the aqueous equilibrium [Rh(OH)2(H2O)4]⁺ ⇌ [Rh(OH)3(H2O)3] + H⁺; ωB97M-V/C-PCM//B3LYP-D4 with no outer waters and a literature proton hydration energy (remark: the same calculation in ωB97M-V/SMD missed its lab check); pKa at 25 °C 4.0
pristine Ru(0001), band of the C-C stretch of CH bonded to two C and Ru (mixed with the bend of CH bonded to two C and Ru; the 3rd highest in wavenumber of 4 such; one mode per cell) at the reacting site after the step aniline → NHPh* + H* (aniline dissociates at a bond to H), 1.0 nm² cell; PBEsol (remark: the product may have lower forms); mean length of the stretching bonds 1.442 Å
free pair of neutral magnesium and gallium atoms, lowest electronic state found, head-on collision, by centre-of-mass energy; scalar-relativistic Hartree-Fock (remark: not checked against measurements); distance of closest approach (at 1 eV) 2.263 Å; distance of closest approach (at 3 eV) 1.919 Å; distance of closest approach (at 10 eV) 1.517 Å; distance of closest approach (at 30 eV) 1.179 Å; distance of closest approach (at 100 eV) 0.893 Å; distance of closest approach (at 300 eV) 0.676 Å
CoSi2 (cobalt disilicide) [Fm-3m, No. 225], Fe at an interstitial site; PBEsol (remark: not checked against measurements); formation energy relative to that of Fe's most stable site (extreme Co-rich limit, where a native defect costs no energy) 0.00 eV; formation energy relative to that of Fe's most stable site (extreme Si-rich limit, where a native defect costs no energy) 0.21 eV; formation energy relative to that of Fe's most stable site (chemical potentials midway between their two extremes) 0.00 eV
Sc-substituted wurtzite AlN (25% cation-site substitution), (0001) film at -1% biaxial strain, one quasi-random Al36Sc12N48 cell, uniform polarization reversal through the layered hexagonal structure; LDA (remark: not checked against measurements); switching barrier 311.1 meV per formula unit; energy of the reversed state relative to the start, with the dopants left in place 3.6 meV per formula unit
GaN:Mg,Ti (16.7 and 16.7 cat%, respectively), layered hexagonal structure with the layers fixed flat, stress-free, one quasi-random Ga32Mg8Ti8N48 cell; r2SCAN+rVV10 (remark: the same calculation in HSE06 missed its lab check); computed band gap (counting any defect levels) 1.2 eV
polar orthorhombic (Pca21) HfO2, (111) film at +1% biaxial strain; r2SCAN (remark: not checked against measurements); lattice constant a 5.272 Å; lattice constant b 5.050 Å; lattice constant c 5.075 Å
electron-induced heterolytic cleavage MoI3 → MoI2⁺ + I⁻ in the gas phase; ωB97M-V//ωB97X-D3(BJ) (remark: not checked against measurements); thermochemical threshold energy at 0 K 7.78 eV
a-MoO3 surface (4.1 OH nm⁻²) representing the native oxide of molybdenum, reaction [C6H6N]* + HfCl4 → Cl* + [C6H6N]HfCl3 at a full inhibitor layer of aniline (bound by aniline + OH* → C6H6N* + H2O; 2.7 per nm²), 1.46 nm² cell, gas at 10 Pa; transition-state theory on optB88-vdW//r2SCAN+rVV10 (remark: not checked against measurements; from a constrained structure, not a true saddle; one patch of a glass that a learned potential made; the products lie above the transition state; with estimated vibrations); log10 of the net rate per site in s⁻¹, ignoring competing reactions (150 °C) -5.8; log10 of the net rate per site in s⁻¹, ignoring competing reactions (250 °C) -3.4; log10 of the net rate per site in s⁻¹, ignoring competing reactions (350 °C) -2.9
initially clean NiAl(110) after adsorption of 17.3 O atoms per nm², 0.92 nm² cell; rev-vdW-DF2//r2SCAN+rVV10 (remark: a rebuilt layer, which a real surface needn't reach; r2SCAN+rVV10 missed its lab check on level shifts; r2SCAN+rVV10's magnetism here may be an artefact); work function 6.21 eV; change in work function from the unmodified surface 1.32 eV
aqueous oxidation of the Si-H bond of SiH-H on an edge of a ten-atom cage cut from silicon and capped with H, as on a (100) face (a cluster model of silicon) by H2O2, 3 further explicit waters, etchant at 1 mol/L, multistep oxidation; ωB97M-V/SMD//B3LYP-D4 (remark: this method missed its lab check; the change with temperature is unreliable); Gibbs energy barrier at 80 °C (largest rise from the reactants or any minimum reached first) 147.4 kJ/mol; log10 of the Eyring rate per bond in s⁻¹ (80 °C, 1 mol/L of etchant) -8.9
wurtzite AlN with Mg on 8.33% of the cation sites and Zr on 8.33% of the cation sites, (0001) film at +3% biaxial strain, one quasi-random Al40Mg4Zr4N48 cell; r2SCAN+rVV10; volume per cation site 22.56 Å³; c/a ratio 1.491; mean internal parameter u 0.3983; mean in-plane stress (positive if tensile) 10.6 GPa